Crystal	Space group	System	Functional	Remark	Result
reaction Cu(CH3CH(CH3)NC(CH2)NCH(CH3)CH3)* → Cu* + CH3CH(CH3)NC(CH2)NCH(CH3)CH3* on Al/Cu-terminated η2-CuAl(001) (axes b < c < a)	-	-	optB88-vdW//rev-vdW-DF2	this method puts whole depositions too far uphill	reaction energy (each species adsorbed separately) -0.02 eV
bare Cu(111)	-	C atom (bonded to 3 H and N; one of 2 alike) of intact adsorbed (3-dimethylaminopropyl)dimethylindium, coverage 1.14 per nm²	r2SCAN ΔSCF on r2SCAN+rVV10 geometries	not checked against measurements; partly dissociated, with a bond stretched by over 18%; at best metastable, as a reacted form is lower	core-level C 1s binding-energy shift (relative to C bonded to 3 H and N in gaseous InMe2(dmp), after adding the adsorbate-free surface's work function) -1.53 eV; initial-state part of the C 1s shift (relative to C bonded to 3 H and N in gaseous InMe2(dmp), after adding the adsorbate-free surface's work function) 0.59 eV; final-state (screening) part of the C 1s shift (relative to C bonded to 3 H and N in gaseous InMe2(dmp), after adding the adsorbate-free surface's work function) -2.12 eV
transition state of the gas-phase abstraction Rh(Me-amd)(CO)2 + NH2 → Rh(CH3NC(CH2)NCH3)(CO)2 + NH3	-	doublet path; Me-amd: N,N'-dimethylacetamidinate	ωB97X-D3(BJ)	-	magnitude of the imaginary frequency 1818 cm-1; total Hirshfeld charge on the first reactant's atoms 0.02 e; net spin population on the first reactant's atoms 0.43
Ca5Sn4O13	Cmc21	-	DD-PBE0 on r2SCAN+rVV10 geometries	-	computed band gap 5.0 eV
A-lanthanum oxide	-	chromium atom occupying a lanthanum lattice site (Cr_La), spin-polarized, total moment 3 μB at charge state 0 and 4 μB at charge state -1	HISS	one vibration describes it poorly; the host also self-traps holes; from an extrapolated curve; such barriers missed their lab check, and real ones can be far lower	classical capture barrier from the configuration-coordinate curves (hole capture at charge -1) 1.48 eV
rutile titanium dioxide	-	iridium atom occupying a titanium lattice site (Ir_Ti), charge +3, spin 1, about D2h symmetry, nucleus: Ir with 6 O at 1.88 to 1.89 Å, part of the defect and with the most spin	DD-PBE0 on HSE06 geometries	the ground state is unsure	net spin on the atom (in its Voronoi cell) 0.986 electrons
an extra Sn atom in amorphous Si2N2O	-	charge 0, mean over cells	r2SCAN meta-GGA	not checked against measurements; a learned potential made the glass; the guest binds to a flaw of the glass in some cells; an electronic state is unsure	barrier to migrate 10 Å from its lowest site 4.44 eV
amorphous In-Ga-Zn oxide (In:Ga:Zn = 4:1:1)	-	O atom (bonded to 2 In, 1 Ga and 1 Zn at 1.86 to 2.19 Å), defect-free, quenched sample 7	r2SCAN meta-GGA	such values missed their lab check; a learned potential made the glass	quadrupole coupling C_Q of ¹⁷O 2.81 MHz; field-gradient asymmetry η 0.53
aluminum (111) (clean starting surface, added chlorine coverage 14.5 nm⁻²)	-	recoil ejection of AlCl from the surface, kick along the outward normal to the group fragment of 1 Al and 1 Cl as a whole with ligands that it shared with its neighbours, which has 8 Al-Al and 1 Cl-Al bonds to the surface and whose Al lies 5.68 Å below the highest atom, 0.83 nm² cell at 0 K	PBEsol on r2SCAN geometries	the same calculation in r2SCAN missed its lab check on differences between elements' cohesive energies	frozen-atom removal energy (to take neutral fragment of 1 Al and 1 Cl far away with every atom frozen) 4.92 eV
TiI4(g) + Si2Cl6(g) + 5 H2(g) → TiSi2(s) + 6 HCl(g) + 4 HI(g)	-	-	r2SCAN+rVV10//rev-vdW-DF2	this method missed its lab check, putting depositions too far uphill	electronic reaction energy 7.65 eV; reaction free energy with each gas at 1 bar (200 °C) 5.39 eV; reaction free energy with each gas at 1 bar (300 °C) 4.94 eV; reaction free energy with each gas at 1 bar (400 °C) 4.51 eV
aqueous conversion of [Sr(C2H7O7P2)(H2O)7]⁺ (capped square antiprismatic, singlet, ligand bound by 2 phosphoryl O, protonated at alcohol O and phosphoryl O ×3) to [Sr(C2H7O7P2)(H2O)6]⁺ (dodecahedral, singlet, ligand bound by 1 alcohol OH and 1 phosphoryl O, protonated at coordinated alcohol O and phosphoryl O ×3)	-	balanced by liquid water; ligand, in any protonation state: 1-hydroxyethane-1,1-diphosphonate	PBE0-D3(BJ)/SMD//B3LYP-D4 with no outer waters	not checked against measurements	standard Gibbs energy change at 25 °C -19.1 kJ/mol
bare Ru(0001) surface	-	band of the rock of CH3 bonded to C (mixed with the wag of CH2 bonded to C and Zn; the 2nd highest in wavenumber of 4 such; one mode per cell) at the reacting site before the step ZnEt* → Zn* + Et* (earlier: ZnEt2 dissociates at its bond to Et), 1.0 nm² per periodic cell	rev-vdW-DF2	such values missed their lab check in r2SCAN+rVV10	harmonic wavenumber 1110 cm-1
Ga(C2H5)3 + CH3 → Ga(CH3CH)(C2H5)2 + CH4 (abstraction, gas phase)	-	-	ωB97X-D3(BJ)	-	activation entropy at 298 K and 1 bar (from separated reactants, doublet path) -121.6 J/(mol K); zero-point contribution to the activation enthalpy (from separated reactants, doublet path) -2.7 kJ/mol
m-phase ZrO2 (P21/c) containing silicon at 3.12% and cerium at 3.12% of all cations	-	fully relaxed, single Zr30SiCeO64 SQS	HSE06 on r2SCAN+rVV10 geometries	not checked against measurements	highest filled level relative to the polar Pca21 phase's (aligned at the anions) -0.01 eV; lowest empty level relative to the polar Pca21 phase's (aligned at the anions) 0.14 eV
baddeleyite-type hafnium oxide	-	mercury atom occupying a hafnium lattice site (Hg_Hf), charge -1, spin 1/2, about C1 symmetry, nucleus: O with 2 Hf at 2.06 to 2.08 Å and 1 Hg at 2.21 Å, with the most spin	HSE06 hybrid DFT	-	principal ¹⁷O hyperfine value (smallest in size) 8.95 MHz; principal ¹⁷O hyperfine value (middle in size) 10.8 MHz; principal ¹⁷O hyperfine value (largest in size) -173 MHz; core-polarization part of the isotropic ¹⁷O hyperfine coupling 52.3 MHz
Ti5 cluster adsorbed on monolayer WS2	-	most stable structure located, not reacted with the substrate	DFT (PBEsol)	the same calculation in r2SCAN+rVV10 missed its lab check; the intact adatom is only metastable; rests on an intact structure that is metastable against reacting with the surface	binding energy per atom against isolated adatoms (positive if bound) 1.70 eV; energy to detach one atom as an isolated adatom 2.20 eV
HfZrO4 (HZO)	Pc	scandium atom occupying a hafnium lattice site (Sc_Hf), polar orthorhombic phase, Hf and Zr in alternate (001) planes, charge +1, spin 1, about C1 symmetry, nucleus: Sc with 7 O at 2.08 to 2.25 Å, part of the defect, 2.15 Å from the atom with the most spin	HSE06 hybrid DFT	transition-metal guests' couplings missed their lab check; a lower, rearranged state exists	principal ⁴⁵Sc hyperfine value (smallest in size) -11.3 MHz; principal ⁴⁵Sc hyperfine value (middle in size) -12.3 MHz; principal ⁴⁵Sc hyperfine value (largest in size) -12.9 MHz; core-polarization part of the isotropic ⁴⁵Sc hyperfine coupling 1.31 MHz
missing O atom near the interface of a GeO2 film on Ge(110)	-	depth 0.6 Å in a-GeO2 from interface 1, site with 2 Ge bonds, Fermi level at the Ge valence-band maximum, referenced to O2 molecules	HSE06 hybrid DFT	one site in one model; not checked against measurements	formation energy (charge +2) 3.95 eV; formation energy (charge +1) 3.44 eV; formation energy (charge 0) 2.60 eV
gas-phase oxidative addition NbHCp2 + SiH2Cl2 → NbH2(SiHCl2)Cp2	-	-	ωB97X-D3(BJ)	-	Hirshfeld charge on the Nb in the product 0.40 e
(110) BaTiO3/BaSnO3 perovskite SL	-	2 and 2 cation planes in turn, stress-free, space group Pma2, pseudocubic axes a ≤ b, single domain at 0 K and fixed strain	DFT-LDA	the same calculation in r2SCAN+rVV10 missed its lab check; the cell is polar, so this may be a frozen ferroelectric's response	lowest principal static permittivity 23.5; middle principal static permittivity 32.8; highest principal static permittivity 53.0
decomposition of AlH(CH3)2* to Al(CH3)2* + H* over Al/Ni-terminated NiAl(110) in the presence of coadsorbed CH3 (5.3 nm⁻²)	-	slab cell with a surface area of 0.94 nm²	rev-vdW-DF2	this method missed its lab check on clean surfaces' barriers	activation barrier from the adsorbed reactant 0.25 eV; reverse activation barrier from the separately adsorbed products 0.28 eV; energy of the transition state relative to the gas-phase reactant -1.70 eV; energy of the transition state less that on the clean surface, both relative to the gas 0.02 eV
a Ga dangling bond (backed by three N) with added H near the interface of SiO2 on the polar faces of Al0.25Ga0.75N	-	0.6 Å into the Al0.25Ga0.75N from interface 1, the metal face, (0001), of Al0.25Ga0.75N against SiO2	HSE06 hybrid DFT	one site in one model; a lower structure may be missing; a form with H as a separate proton is probably lower; not checked against measurements	binding energy (positive if bound) relative to interstitial H 4.8 Å into the Al0.25Ga0.75N (Fermi level at the VBM of Al0.25Ga0.75N) -3.10 eV
reaction SiH3Cl* → SiH2Cl* + H* on Si-terminated IrSi(011) (axes b < a < c) precovered with 19.1 Ir per nm²	-	slab cell with a surface area of 1.57 nm²	rev-vdW-DF2	this method missed its lab check on clean surfaces' barriers; it may split as it lands; the saddle is mainly another motion than the bond's breaking	activation barrier from the adsorbed reactant 0.15 eV
(Ca, Hf)-codoped w-Al0.67Sc0.33N with Ca on 4.17% and Hf on 4.17% of cation sites	-	fully relaxed, single Al28Sc16Hf2Ca2N48 SQS	r2SCAN meta-GGA	the same calculation in r2SCAN+rVV10 missed its lab check	electromechanical coupling kt² 20.8 %
B diffusion along the coincidence interface of Rh(111) with bcc Ta(110)	-	near-coincidence match 6:5, rotated through 19.5°, Ta layer strained in plane by -0.4% and -2.4%	RPBE	the same calculation in r2SCAN missed its lab check; an idealized interface	segregation energy from its most stable site in bulk Rh (negative if bound) -0.25 eV
reaction Co(acac)2(g) + 16 N2O(g) → Co(s) + 10 CO2(g) + 7 H2(g) + 16 N2(g)	-	acac: acetylacetonate	r2SCAN+rVV10//rev-vdW-DF2	this method missed its lab check, putting depositions too far uphill	electronic reaction energy -35.49 eV; reaction free energy with each gas at 1 bar (200 °C) -48.04 eV; reaction free energy with each gas at 1 bar (300 °C) -50.22 eV; reaction free energy with each gas at 1 bar (400 °C) -52.45 eV
As vacancy near the interface of In0.5Al0.5As strained in-plane to the In0.5Ga0.5As(001) lattice	-	0.7 Å into the In0.5Ga0.5As from interface 1, at a site bonded to 1 Al + 1 Ga + 2 In	HSE06 hybrid DFT	one site in one model; one charge is only metastable; the defect moves or rebonds away from this site; not converged with the cell's size; this method missed its lab check	vertical level above valence band of In0.5Ga0.5As (charge -2 to -3) 1.34 eV; relaxation energy after the vertical transition (charge -2 to -3) 0.27 eV; vertical level above valence band of In0.5Ga0.5As (charge -3 to -2) 0.83 eV; relaxation energy after the vertical transition (charge -3 to -2) 0.25 eV; mass-weighted displacement ΔQ between the charge states (-2/-3) 5.9 amu^½ Å
bare TiN(111), ending in Ti	-	recoil ejection of Ti from the surface, PKA: outermost Ti with 3 Ti–N bonds to the surface, E_PKA = 7.34 eV, direction: outward normal, cell: 0.93 nm², temperature: 0 K, one trajectory	r2SCAN molecular dynamics	-	gain in potential energy (at 93.53 fs) 5.45 eV; gain in potential energy (at 113.18 fs) 5.83 eV; gain in potential energy (at 138.44 fs) 6.14 eV
amorphous oxide with a metal composition of In:Ga:Zn = 2:3:1	-	O atom (bonded to 2 In and 2 Ga at 1.87 to 2.40 Å), pristine structure from quench run 3	HSE06 on r2SCAN geometries	such values missed their lab check; a learned potential made the glass; the sign means little, as η is near 1	quadrupole coupling C_Q of ¹⁷O 2.44 MHz
gas-phase dissociative ionization e⁻ + SnF(hmds) → Sn(hmds)⁺ + F + 2 e⁻	-	hmds: bis(trimethylsilyl)amido	B2GP-PLYP-D3(BJ)//ωB97X-D3(BJ)	not checked against measurements	thermochemical threshold energy at 0 K 10.89 eV
SiCl adsorbed on Si-terminated tetragonal WSi2(112) precovered with 12.1 O per nm²	-	1.24 nm² cell	rev-vdW-DF2	the surface itself rearranges; the layer rearranges into a higher form than its reference, and a lower one may exist; an adsorbed state may be short-lived; may include a further rebuilding of the surface	net Bader charge on the adsorbate -0.10 e; work function change on adsorption 0.19 eV; highest harmonic wavenumber of the adsorbate 457 cm-1
(101) surface of α-cristobalite SiO2 with a single-silanol density of 4.9 nm⁻²	-	O atom (in C12H21O5Ti; bonded to 2 O) of the adsorbed product of the step O-Ti(C5Me5)(OMe)2* + O3 → O-Ti(OMe)2(C5Me5O3)* (earlier: Ti(C5Me5)(OMe)3 binds at O-H and loses OMe as MeOH), θ = 0.61 nm⁻²	PBEsol ΔSCF on r2SCAN+rVV10 geometries	its lab check passed, but had no case like this; the product may have lower forms; less sure, as electrons probably drifted into a level that the hole pulls down	core-level O 1s binding energy (from the vacuum level of the adsorbate-free surface, calibrated to one measured line) 540.17 eV; core-level O 1s binding-energy shift (relative to the substrate's own line) 2.23 eV